ScAlN2(11-20) surface (P3m1), 6.7 Å thick | HSE06 | electron affinity: 1.83 eV
tetragonal BaTiO3 (P4mm), neutral O interstitial, 30-atom cell | HSE06 | theoretical maximum bandgap in the neighbourhood of the Fermi energy: 3.445 eV | theoretical electronic gap between occupied and empty levels: 3.445 eV [experiment: undoped BaTiO3 (P4mm): band gap = 3.1 eV (single crystal)]